Within LDA, InAlSc₆N₈ (space group Pm) (remark: doubtful: it includes the strain energy of another functional's geometry) is found to have a mixing energy relative to Sc₃InN₄ and Sc₃AlN₄ in the P21/m structure of 15.60 meV per atom.